Within DFT-r2SCAN, the (100) surface of CsNbN2 in Fd-3m is found to have a surface energy per unit area of 1.39 J m⁻².
BaTaAg in P-3m1, trigonal was studied in DFT-r2SCAN (remark: the magnetic order is undecided), where its largest atomic magnetic moment equals 0.07 μ_B, its magnetization equals 0.00 T and its absolute spin polarisation at the Fermi level equals 4 %.
Within DFT-r2SCAN, InGe3N5 in P2_1/c, monoclinic is found to have a crystallographic density Dx of 5.55 g/cc, an energy above the lowest-energy combination of other phases of 52 meV/atom and an E_coh per atom of 4.32 eV atom⁻¹.
Within the RPA on the bulk modulus (on r2SCAN's orbitals), Sc2BiS in R-3m is found to have a B_RPA of 80 GPa.
Within DFT-r2SCAN, a (2 1 1)-oriented surface of Pb2ZrTiO6 (PZT 50/50) in I4mm, tetragonal (remark: perhaps lowered by a distortion) is found to have a surface energy per unit area of 0.96 J m⁻².
Within r2SCAN+rVV10, pyrite copper disulfide is found to have an enthalpy of formation of -0.21 eV atom⁻¹.
Within r2SCAN+rVV10, B4CN4 in R-3c, rhombohedral is found to have a total magnetic moment per atom of 0.00 Bohr magnetons per atom.
Within r2SCAN+rVV10, the Hg2TeI2(2 1 1) surface in I-42d, tetragonal is found to have a surface energy per unit area of 0.10 J m⁻².
Within r2SCAN+U, CoGaNbO6 in Pc, monoclinic is found to have a crystallographic density Dx of 5.94 g/cc, an energy above the lowest-energy combination of other phases of 73 meV/atom and a N(EF) of 0.10 per eV per atom.
AuCrSnTe5 in Pm was studied in r2SCAN+rVV10, where its largest atomic magnetic moment equals 3.20 μ_B, its magnetization equals 0.00 T, its absolute spin polarisation at the Fermi level equals 0.00 % and its energy change from FM to the most stable non-FM ordering equals -52 meV per magnetic atom.
YPdRuO5 in Pnnm was studied in DFT-r2SCAN, where its crystallographic density Dx equals 6.51 g/cc, its energy above the lowest-energy combination of other phases equals 126 meV/atom and its E_coh per atom equals 5.34 eV atom⁻¹.
TaCo2Zn in Fm-3m, cubic was studied in DFT-r2SCAN, where its G equals 107 GPa and its Young's modulus equals 272 GPa.
Within r2SCAN+rVV10, La2PNSe4 in P21 is found to have an energy above the lowest-energy combination of other phases of 98 meV/atom.
Sc2CSe in R-3m, rhombohedral was studied in DFT-r2SCAN, where its G equals 87 GPa and its Young's modulus equals 211 GPa.
V2MoO7 in P-1, triclinic was studied in r2SCAN+U+rVV10, where its crystallographic density Dx equals 4.20 g/cc, its energy above the lowest-energy combination of other phases equals 54 meV/atom and its N(EF) equals 0.05 per eV per atom.
Within DFT-r2SCAN, CoAl2Si in P-3c1, trigonal is found to have a total magnetic moment per atom of 0.00 Bohr magnetons per atom.